We ran DD-RSH-CAM on Nb on the C site in silicon carbodiimide nitride in Aea2 (remark: less sure for a partly filled d or f shell; the carriers may be the host's own; a charge may not be stable; this method missed its lab check) and found that its transition level above valence band (-1/-3) is 5.43 eV and its transition level below conduction band (-1/-3) is 2.03 eV.

When Bi on Ge's site next to P on Ge's site in diamond-cubic Ge in Fd-3m (net spin 1 μB at charge +1 and 0 μB at charge 0) is calculated with DD-r2SCAN (remark: one charge is never the lowest (negative U); it has rearranged away from the named sites), the transition level above valence band (+1/0) is 0.20 eV and the transition level below conduction band (+1/0) is 0.50 eV.

We ran HSE06 on an interstitial Ru atom in cubic lanthanum sesquioxide (remark: a lower state may be missing; less sure for a partly filled d or f shell; r2SCAN misplaces the host's 4f levels; the host's gap may be too narrow; this method missed its lab check) and found that its transition level above valence band (+4/+3) is 1.12 eV, its transition level below conduction band (+4/+3) is 3.82 eV, its transition level above valence band (+3/+2) is 1.81 eV, its transition level below conduction band (+3/+2) is 3.13 eV, its transition level above valence band (+2/+1) is 3.31 eV and its transition level below conduction band (+2/+1) is 1.64 eV.

When Cd on Ga's site next to a vacancy of Ga in wurtzite GaN in P63mc (net spin 3 μB at charge -1 and 2 μB at charge -2) is calculated with HISS (remark: the spin is unsure; the pair isn't bound at some charges; this method missed its lab check), the transition level above valence band (-1/-2) is 2.15 eV and the transition level below conduction band (-1/-2) is 1.91 eV.

We ran HSE06 on a defect pair of a Te monovacancy and a Te monovacancy in zinc telluride in F-43m (in its lowest form at each charge) (remark: the pair may not be bound; not checked against measurements) and found that its transition level above valence band (+4/+2) is 0.27 eV, its pressure coefficient of the transition level's height above the valence band (+4/+2) is -152 meV/GPa and its pressure coefficient of the transition level's depth below the conduction band (+4/+2) is 261 meV/GPa.

When interstitial Ti in cubic Sc2O3 in Ia-3 is calculated with G₀W₀@r2SCAN + r2SCAN relaxation energies (remark: a lower state may be missing; less sure for a partly filled d or f shell; the host's gap may be too narrow; not converged with the cell's size; not checked against measurements), the transition level above valence band (0/-1) is 5.54 eV.

When Re on the Al site in ordered AlSb0.5As0.5 in P-4m2 (an ordered alloy) is calculated with HSE06 (remark: spin-orbit coupling matters here, and is left out; less sure for a partly filled d or f shell), the transition level above valence band (+1/0) is 0.43 eV and the transition level below conduction band (+1/0) is 0.91 eV.

We ran G₀W₀@r2SCAN + r2SCAN+rVV10 relaxation energies on an interstitial Ta atom in rhombohedral dibismuth triselenide in R-3m (remark: a lower state may be missing; spin-orbit coupling matters here, and is left out; less sure for a partly filled d or f shell; an unsure finite-size correction; a charge may not be stable; not converged with the cell's size; not checked against measurements) and found that its transition level above valence band (+5/+4) is 0.45 eV.

We ran HSE06 on In on the Ti site in cubic strontium titanium trioxide in Pm-3m (remark: the host's gap is unsure; set by a bond between the host's own atoms, which hardly bind the guest; not checked against measurements) and found that its transition level above valence band (+1/-1) is 0.52 eV and its transition level below conduction band (+1/-1) is 2.81 eV.

When a defect pair of C on the Si site and Ti on the Si site in β-trisilicon tetranitride (net spin 1 μB at charge +1 and 0 μB at charge 0, in a metastable form at charge 0) is calculated with HISS (remark: this method missed its lab check), the transition level above valence band (+1/0) is 1.68 eV and the transition level below conduction band (+1/0) is 4.94 eV.

We ran DD-PBE0 on r2SCAN geometries on an extra Rh atom in densified amorphous SiO2 (mean over cells' lowest sites) (remark: not checked against measurements; the glass is a bond-switching model) and found that its transition level above valence band (+3/+2) is 0.96 eV, its transition level above valence band (+2/+1) is 3.27 eV, its transition level above valence band (+1/0) is 6.56 eV and its transition level above valence band (0/-1) is 7.51 eV.

When Bi on the Mg site in sellaite (magnesium difluoride) is calculated with G₀W₀@r2SCAN + r2SCAN relaxation energies (remark: spin-orbit coupling matters here, and is left out; a charge may not be stable; an unsure finite-size correction; the host's gap may be too narrow; not converged with the cell's size; not checked against measurements), the transition level above valence band (-2/-3) is 11.13 eV.